DFT results

- La4Ba(101) (I4/mmm), 11.0 Å thick film: r2SCAN meta-GGA surface energy 0.68 J/m²
- Au5Ti3(110) (P4/mmm), 9.6 Å thick film: r2SCAN meta-GGA (remark: doubtful) computed band gap 0.00 eV
- SrB2C2(100) (P4/mbm), 10.8 Å thick film: DFT (PBEsol) surface energy 2.08 J/m²
- CrRh (Cmmm), (100) surface, 5.7 Å film: HSE06 hybrid DFT (remark: doubtful: it includes the strain energy of another functional's geometry) surface energy 2.85 J/m²
- Ga2Ru2YC (P4/mmm), substitutional silver on the ruthenium site (AgRu), 1 in every 8 substituted: HSE12s density of states within about 0.4 eV of the Fermi level 0.335 states/eV per atom
- Sc3AlO6 (C2/m), neutral Al-on-Sc antisite (6-fold site), 40-atom cell, from the pure elements: vdW-DF2 (remark: doubtful: it includes the strain energy of another functional's geometry) defect formation energy 0.66 eV
- SnAuCa4N2(110) (Amm2), 4.3 Å thick film: DFT (PBEsol) work function 3.21 eV
- Si3CGe2 (Cm), neutral native germanium interstitial (Ge_i), simulation box of 36 atoms: HSE06 hybrid DFT density of states within about 0.4 eV of the Fermi level 0.034 states/eV per atom
- Pd5Se2(001) (C2/c), 8.2 Å thick film: mBEEF work function 4.96 eV
- Zr3InN2 (P63/mmc), B substituting for N, 1 in 12: r2SCAN meta-GGA substitution energy 2.08 eV
- TaKO3 (Pm-3m), neutral native oxygen interstitial (O_i), 40-atom cell, chemical potentials of the pure elements: HSE06 hybrid DFT (remark: doubtful: it includes the strain energy of another functional's geometry) defect formation energy 2.23 eV
- SnPb5Se5S (Pm): PET-OMat-S (machine-learned potential) energy of formation -0.54 eV per atom
- BiBaBO4 (C2/m), neutral bismuth vacancy defect (VBi), simulation box of 42 atoms: DFT (PBEsol) net spin moment of the cell 1 μB, largest spin moment on one atom 0.271 μB
- Zn3Au3Ca(0001) (P63/m), 10.5 Å thick film: HSE06 hybrid DFT (remark: doubtful: it includes the strain energy of another functional's geometry) surface energy 0.82 J/m²
- Cd4SeSTe2 (I-4): DFT (PBEsol) hole mass (harmonic mean over directions) 0.166 m_e, shear modulus (Hill average) 15.10 GPa, Young's modulus (Hill average) 41.06 GPa, highest zone-centre vibration of the computed cell 260.5 cm⁻¹, energy of mixing from Cd2SeTe and Cd2STe in the I-42d structure 0.788 meV/atom, Poisson's ratio (Hill average) 0.359
- CaAs2(001) (Pnma), 5.2 Å thick film: mBEEF work function 3.67 eV
- La3YGa4 (P4/mmm), neutral C interstitial, 32-atom cell, from the pure elements: SOGGA (remark: doubtful: it includes the strain energy of another functional's geometry) defect formation energy 0.31 eV
- Sr3CaO4 (Cmmm), Ba substituting for Ca, 1 in 4: HSE06 hybrid DFT computed widest gap near the Fermi level 4.593 eV, computed gap between filled and empty levels 4.593 eV
- AgCa2TeO6 (P1), substitutional sulfur on the oxygen site (SO) (site 4 of 6), 1 in every 18 substituted: DFT (PBEsol) (remark: doubtful: the result may have an error that comes from the set-up or the analysis) mean distance from the doped site to its 4 nearest neighbours 2.572 Å
- ZrNb2Si2C5 (P3m1), B substituting for Si (site 2 of 2), 1 in 8: SevenNet-l3i5 (machine-learned potential) substitution energy 2.38 eV
- GaAg3Y4 (R-3m), neutral silver on the yttrium site (AgY) (next to 5 Ag and 3 Ga), 32-atom cell, chemical potentials of the pure elements: HSE06 hybrid DFT (remark: doubtful: it includes the strain energy of another functional's geometry) defect formation energy 1.15 eV
- Mn2As(110) (F-43m), 5.8 Å thick film: DFT-LDA (remark: doubtful) work function 4.75 eV
- CrB-type GaLa(100), 8.9 Å thick film: HSE06 hybrid DFT (remark: doubtful: it includes the strain energy of another functional's geometry) surface energy 1.05 J/m²
- TaPd2Cu (P4/mmm), (110) surface, 6.0 Å film: HSE06 hybrid DFT (remark: doubtful: it includes the strain energy of another functional's geometry) surface energy 1.87 J/m²
- SnTi2N (P63/mmc): PET-OMAD-S (machine-learned potential) (remark: without LO-TO splitting) top optical phonon 566 cm⁻¹
- Mn2Cr3V3 (Pmmm), neutral vanadium vacancy defect (Va_V) (site 3 of 3), 32-atom cell, chemical potentials of the pure elements: r2SCAN+rVV10 defect formation energy 4.42 eV
- Bi3Pd12Zr (P4/mmm), neutral bismuth vacancy defect (VBi) (site 2 of 2), 32-atom cell, chemical potentials of the pure elements: HSE06 hybrid DFT (remark: doubtful: it includes the strain energy of another functional's geometry) defect formation energy 1.83 eV
- ordered Sn0.0625Ge0.5625Si0.375 (R3m), neutral silicon vacancy defect (VSi) (site 4 of 6), simulation box of 48 atoms: r2SCAN meta-GGA (remark: doubtful: a label or description may not fit the structure that was computed) mean outward shift of the defect site's first shell of neighbours -0.574 Å, largest shift of a host atom 2.061 Å
- GaCoMnNb(110) (F-43m), 4.2 Å thick film: HISS (remark: doubtful) computed band gap 0.22 eV
- CuNbMg14 (P-6m2): r2SCAN meta-GGA density of states within about 0.4 eV of the Fermi level 0.429 states/eV per atom
- Sn6In2CuAu3(10-10) (P-3m1), 11.4 Å thick film: HISS density of states within about 0.2 eV of the Fermi level 0.340 states/eV per atom
- GaIn2Sc2N5(010) (Immm), 9.1 Å thick film: DFT (PBEsol) surface energy 0.97 J/m²